Simulation summary

Task: estimate the DFT-r2SCAN result for wurtzite ZnO with Cd on 8.33% of the cation sites ((0001) film at 0% biaxial strain, one quasi-random Zn44Cd4O48 cell, single domain) (remark: the same calculation in r2SCAN+rVV10 missed its lab check).
Answer: substrate-clamped piezoelectric constant d$_{33}$,f in the out-of-plane direction 6.28 pm/V